Simulation summary

1. hexagonal DyPtIn [P-62m, hexagonal]: DFT-r2SCAN average volume of dysprosium atoms by Bader partitioning 16.5 Å^3, average volume of platinum atoms by Bader partitioning 27.0 Å^3, average volume of indium atoms by Bader partitioning 20.9 Å^3
2. La3Mg3TlIn2 [P-62m]: DFT-r2SCAN abs(CQ) for In 167 MHz, highest In NQR frequency 27.8 MHz
3. tetragonal LaRhBN [P4/nmm, tetragonal]: DFT-r2SCAN bulk modulus K 174 GPa
4. tetragonal Ag2MgSnSe4 [I-4, tetragonal]: r²SCAN+rVV10 m*_DOS (electrons) 0.12 m_e, effective DOS Nc (T = 300 K) 1.1e+18 cm^-3, energy separation between the two lowest conduction bands 1.81 eV, valence-band hole effective mass 0.75 m_e, hole DOS mass mdh 0.84 m_e, valence band effective density of states Nv at 300 K 1.9e+19 cm^-3
5. tetragonal HfTaNb2 [P4/mmm, tetragonal]: DFT-r2SCAN (remark: metallic, and in good metals electrons carry most of the heat) B/G 3.72, longitudinal speed of sound 4.17 km/s, speed of sound (transverse waves) 1.86 km/s, vm 2.09 km/s, Debye temperature 233 K, minimum lattice thermal conductivity 0.61 W m⁻¹ K⁻¹
6. monoclinic Rb2NiAuO4 [Cm, monoclinic]: r²SCAN+U bulk modulus K 35 GPa
7. tetragonal TaPd6Zn [P4/mmm, tetragonal]: DFT-r2SCAN N(EF) with SOC 0.35 per eV per atom
8. orthorhombic K2BaCu(NO2)6 [Fmmm, orthorhombic]: DFT-r2SCAN CBM effective mass 3.20 m_e
9. Au2SnTe3 [Imm2]: DFT-HSE06 calculated VBM–CBM gap 0.00 eV
10. monoclinic Ba2MgGa2As4 [C2/m, monoclinic]: r²SCAN+rVV10 avg. Bader charge (Ba) 1.32 e, avg. Bader charge (Mg) 1.63 e, avg. Bader charge (Ga) 0.64 e, avg. Bader charge (As) -1.39 e
11. orthorhombic BiSnTe2 [Cmcm, orthorhombic]: r²SCAN+rVV10 unscreened plasma energy of the conduction electrons 4.88 eV, minimum principal-axis bare plasma energy ħω_p,min 4.71 eV, lowest bulk plasmon energy 15.45 eV, −ε′/ε″ (633 nm) 0.21, percentage of solar radiation absorbed by an opaque slab 31 %, T_vis of a 10 nm film 13 %
12. LaCo6Si6 [P6/mmm]: DFT-r2SCAN Si–Si nearest-neighbor distance 2.26 Å, Co–Si nearest-neighbor distance 2.35 Å, La–Si nearest-neighbor distance 2.70 Å
13. Ti3Mn2Fe [P4/mmm]: DFT-r2SCAN C_abs/V of a small sphere in water (400–700 nm) 11 μm²/μm³, C_abs/V of a small sphere in water (700–1350 nm) 6.4 μm²/μm³
14. hexagonal Sc3Ir2Sn3 [P-62m, hexagonal]: DFT-r2SCAN imaginary dielectric function ε2 (interband only) at 3 eV 18, imaginary dielectric function ε2 (interband only) at 5 eV 8.0
15. BaSr2Ca2F10 [I4/mmm]: DFT-r2SCAN abs(CQ) for Sr 7.93 MHz, highest Sr NQR frequency 1.32 MHz, EFG Vzz (Ca) 0.96 ×10²¹ V/m², asymmetry parameter η of the Ca EFG tensor 0.00, abs(CQ) for Ca 0.946 MHz, highest Ca NQR frequency 0.203 MHz
16. Rb2ThPuSe4 [P2/m]: r²SCAN+rVV10 cell volume per atom 32.0 Å^3/atom